r²SCAN on r²SCAN+rVV10 geometries gives a surface W atom (bonded to 10 W, and to 2 C of the adsorbate; 0.1 Å above the adsorbate-free surface's top heavy atom) beside intact adsorbed 1,3-dimethylimidazol-2-ylidene on adsorbate-free W (110) facet (coverage 0.88 per nm²) a Q_Bader of W (ground state) of 0.24 e and a Bader charge on core-ionised W, counting the hole's positive charge of -0.35 e.